{"formula": "a-SiO₂ slab with 4.1 surface OH per nm²", "case": "reaction O-H* + HfI4 → O-HfI3* + HI at a full inhibitor layer of acetic acid (bound by AcOH + OH* → C2H3O2* + H2O; 3.4 per nm²), less one molecule per cell,, in-plane cell area 1.45 nm²", "xc": "rev-vdW-DF2//r²SCAN+rVV10", "remark": "not checked against measurements; one patch of a glass that a learned potential made; the slab has a lower form", "energy change of reaction from isolated reactants to adsorbed products [eV]": -0.96}
{"formula": "tetragonal (P42/nmc) ZrO₂:Gd with Gd at a cation-site fraction of 12.5% and compensating V_O at an O-site fraction of 3.12%", "case": "epitaxially strained to the (111) plane of the polar phase at +2% biaxial strain, in its own lowest-energy orientation, single Zr₂₈Gd₄O₆₂ SQS", "xc": "r2SCAN", "remark": "not checked against measurements; the tetragonal cell is distorted, and is tetragonal only on average", "shortest axis of the pseudocubic unit cell [angstrom]": 5.191, "middle pseudocubic lattice parameter [angstrom]": 5.200, "largest pseudocubic lattice parameter [angstrom]": 5.249}
{"formula": "the reaction acac* → CH3C(CH)O* + CH3CO* on Al-terminated RuAl(100)", "case": "acac: acetylacetonate", "xc": "harmonic transition-state theory on rev-vdW-DF2", "remark": "this method missed its lab check on barriers", "log10 of the forward rate constant in s⁻¹ at 200 °C": 8.3, "log10 of the forward rate constant in s⁻¹ at 300 °C": 9.1, "log10 of the forward rate constant in s⁻¹ at 400 °C": 9.7, "log10 k_b (s⁻¹ per site, unit coverages) at 300 °C": 10.8}
{"formula": "gas-phase EI fragmentation pathway AlBrI₂ + e⁻ → AlBrI + I⁺ + 2e⁻", "xc": "PBE0-D3(BJ)//ωB97X-D3(BJ)", "remark": "not checked against measurements", "thermodynamic threshold (T = 0 K) [eV]": 13.67}
{"formula": "gas-phase dissociative ionization e⁻ + Zr(iPr)Cl3 → Zr(iPr)Cl2 + Cl⁺ + 2 e⁻", "xc": "B2GP-PLYP-D3(BJ)//ωB97X-D3(BJ)", "remark": "not checked against measurements", "thermodynamic threshold (T = 0 K) [eV]": 18.02}
{"formula": "Gd/Ta co-substituted ZrO₂ (monoclinic, P21/c) with cation fractions of 6.25% and 6.25%, respectively", "case": "stress-free, Zr₂₈Gd₂Ta₂O₆₄ SQS supercell, one configuration", "xc": "r²SCAN+rVV10", "mean static relative permittivity at constant strain": 20.4, "smallest principal component of the clamped static dielectric tensor": 16.4, "middle principal static relative permittivity at fixed strain": 21.6, "highest principal static relative permittivity at constant strain": 23.2}
{"formula": "wurtzite aluminum nitride", "case": "technetium substitutional on aluminum, most stable configuration of each charge state", "xc": "r2SCAN", "remark": "not checked against measurements", "lowest eigenvalue of the elastic dipole tensor in charge state +2, with the Fermi level at the VBM (positive for lattice expansion) [eV]": 1.4, "second-largest principal value of the elastic dipole tensor P_ij at q = +2 with the Fermi level at the valence band edge (positive sign for expansion) [eV]": 1.4, "maximum eigenvalue of the elastic dipole tensor P_ij for q = +2 and E_F = E_VBM (positive = expansive) [eV]": 15.1}
{"formula": "Mo_3 on O-terminated TiN(111), O filling every site of the next N layer", "case": "minimum-energy piled-up or vertical arrangement", "xc": "r²SCAN+rVV10", "remark": "an idealized termination", "shortest Mo-Mo bond length in the cluster [angstrom]": 2.20, "shortest adsorbate–O(surface) distance [angstrom]": 2.13, "Q_Bader of the cluster [e]": 1.60, "net spin magnetisation of the cluster by Hirshfeld partitioning [μ_B]": 0.0, "adhesion energy from a single-point free-cluster reference at the supported geometry (positive if bound) [eV]": 5.11}
{"formula": "gas-phase reaction Sc(OiPr)3 → Sc(OH)(OiPr)2 + propene", "xc": "PBE0-D3(BJ)", "remark": "not checked against measurements", "enthalpy of activation at 298 K (one step) [kJ/mol]": 268.2, "one-step activation entropy at 298 K and 1 bar [J/(mol K)]": -5}
{"formula": "an isolated pair of neutral Be and Sr atoms", "case": "lowest electronic state found, spin-unrestricted", "xc": "scalar-relativistic r²SCAN", "expectation value of S² at a separation of 2.4 Å": 2.07, "expectation value of S² at a separation of 2.6 Å": 2.07, "expectation value of S² at a separation of 2.8 Å": 0.59, "expectation value of S² at a separation of 3 Å": 0.51}
{"formula": "β-Si3N4(0001) with 6.0 NH2 and 6.0 NH per nm²", "case": "reaction N-SiH2Cl* + NH3 → N-SiH2(NH2)* + HCl (co-reactant's ligand exchange; following N-H* + SiH2Cl2 → N-SiH2Cl* + HCl; the grafted Si is bonded to one NH of the surface), 1.50 nm² cell", "xc": "rev-vdW-DF2//r²SCAN+rVV10", "remark": "r2SCAN+rVV10 missed its lab check on barriers", "E_a from the adsorbed state [eV]": 0.53, "E_TS relative to separated reactants [eV]": 0.24, "E_b,rev from an intermediate state [eV]": 0.30, "overall kinetic barrier for reaction and desorption (largest cumulative climb between any state and a later one) [eV]": 0.88}
{"formula": "the reaction CH3C(CH)O* → CH3C(C)O* + H* on Mo(110)", "xc": "harmonic transition-state theory on RPBE//rev-vdW-DF2", "log10 of the forward rate constant in s⁻¹ at 200 °C": 6.8, "log10 of the forward rate constant in s⁻¹ at 300 °C": 7.9, "log10 of the forward rate constant in s⁻¹ at 400 °C": 8.7, "log10 k_b (s⁻¹ per site, unit coverages) at 300 °C": 4.3}